Simulation summary

| formula | space group | system | lab value | theory | remark | result |
|---|---|---|---|---|---|---|
| monoclinic Br3 Hg1 Li1 | #12 | - | - | r2SCAN+D3(BJ) | - | formation energy -1.15 eV/atom |
| tetragonal Cd3 Cu1 | #123 | - | - | LDA | doubtful | D(E) averaged from about 0.2 eV below to about 0.2 eV above EF 0.375 states/eV per atom; Fermi-surface average of vF 10.07 10⁵ m/s |
| trigonal Ca3 Cu2 P4 Zn2 | #164 | - | - | MN15 | - | computed energy gap 2.15 eV |
| hexagonal PtS₂ (platinum(IV) sulfide) | #186 | - | PtS2 (P-3m1): band gap = 0.95 eV | r2SCAN+rVV10 | - | computed energy gap 1.07 eV |
| Au2HPS4 | P1 | - | - | PBEsol | without LO-TO splitting | top zone-centre optical mode 2452 cm-1 |
| orthorhombic Y3 Zn2 | #65 | - | - | LDA | - | D(E) averaged from about 0.2 eV below to about 0.2 eV above EF 1.455 states/eV per atom |
| Sr4ZrPb3O12 | P-1 | -0.8% biaxial strain in the (010) plane | - | vdW-DF2 | - | computed energy gap 1.46 eV |
| hexagonal Si1 Sn2 Ti3 Zr3 | #189 | - | - | HSE06 | - | computed energy gap 0.00 eV |
| rhombohedral Ca2 Ga2 Sr1 Zn2 | #166 | - | - | PBEsol | - | bulk modulus 35 GPa |
| rhombohedral Mg2 S4 Se1 Zn3 | #160 | - | - | PET-OMAD-S (machine-learned potential) | without LO-TO splitting | top zone-centre optical mode 399 cm-1 |
| monoclinic PbSb₂O₆ (lead metaantimonate) | #12 | at the lattice parameters of PbV₂O₆ | - | HSEsol | - | frequency of the lowest Γ-point optical mode (negative values denote imaginary frequencies) 54.40 cm-1 |
| tetragonal Cd2 Hg1 Mg1 Se4 | #121 | - | - | HSE06 | without LO-TO splitting | top zone-centre optical mode 278 cm-1 |
| Rb2Zn2H4ClF | I4/mmm | - | - | PET-MAD-S 1.6 (machine-learned potential) | without LO-TO splitting | top zone-centre optical mode 876 cm-1 |
| monoclinic Cl4 In1 K2 Rb1 | #10 | ε_biax = +1.5% in the (001) plane, all other strains zero | - | HSE06 | - | computed direct gap Eg,dir 4.442 eV |
| cubic Ba2 Sb1 | #225 | - | - | HISS+SOC | - | C44 8.32 GPa; polycrystalline Poisson's ratio ν (Hill average) 0.308; vL (polycrystal) 2.951 km s⁻¹; aggregate shear-wave velocity VS 1.555 km s⁻¹; ΘD (elastic) 144.0 K |
| rhombohedral Ge1 Sn1 | #166 | (0001) biaxial strain, ε = +2% | - | r2SCAN | - | perpendicular strain ε⊥ along the (0001) normal -1.019 % |
| TiTaGe | I4/mmm | - | - | PET-OMat-S (machine-learned potential) | - | V/N 17.3 Å³/atom |
| tetragonal Ca1 Pt1 Te1 | #109 | - | - | WC | - | D(E) averaged from about 0.2 eV below to about 0.2 eV above EF 0.335 states/eV per atom |
| K4Na2PAs | P-6m2 | - | - | PBEsol | - | ΘD (elastic) 245.1 K |
| Cr3Si-type Ti₃Pt | - | (111) biaxial strain, ε = -2% | - | PBEsol | without LO-TO splitting | top zone-centre optical mode 322 cm-1 |
| rhombohedral Pb1 Se2 Zn1 | #160 | - | - | LDA | - | bulk modulus 48 GPa |
| orthorhombic O7 Si2 Sr1 Ti1 | #63 | [001] axis strained uniaxially by -0.75% | - | r2SCAN | - | computed energy gap 4.26 eV |
| hexagonal Au1 C2 Ga1 Nb4 | #187 | - | - | PET-MAD-S 1.6 (machine-learned potential) | without LO-TO splitting | top zone-centre optical mode 616 cm-1 |
| monoclinic Ba1 Hf1 O6 Pt1 Sr1 | #8 | - | - | PBEsol | doubtful | conduction-band effective mass 0.46 mₑ |
| monoclinic Ca2 Ge1 Se4 Sn1 | #10 | (001) biaxial strain, ε = -0.75% | - | MACE-MPA-0 (machine-learned potential) | - | frequency of the lowest Γ-point optical mode (negative values denote imaginary frequencies) -44.65 cm-1 |
| La2Cr2O3Te2 | I4/mmm | - | - | PET-OMat-S (machine-learned potential) | not the ground state; without LO-TO splitting | top zone-centre optical mode 419 cm-1 |
| FeIrSi2 | P4/mmm | - | - | PBEsol+DMFT | - | highest long-lived on-site d-electron moment in the paramagnetic (PM) phase 0.295 μ_B; max. instantaneous d moment 1.634 μ_B; quasiparticle mass enhancement 1.401 |
| cubic Al1 Cu2 Ru1 | #216 | - | - | r2SCAN | - | V/N 12.6 Å³/atom |
| rhombohedral Co1 Cu3 | #166 | - | - | PBEsol+DMFT | - | computed energy gap 0.00 eV |
| triclinic Ga1 In1 S1 Te3 Zn1 | #1 | - | - | r2SCAN+D3(BJ) | - | formation energy -0.55 eV/atom |
| AlSiCN | P3m1 | -3% biaxial strain in the (11-20) plane | - | HSE06 | - | computed direct gap Eg,dir 5.622 eV |
| tetragonal Sb1 Sc1 Se1 | #139 | - | - | SevenNet-0 (machine-learned potential) | - | V/N 23.0 Å³/atom |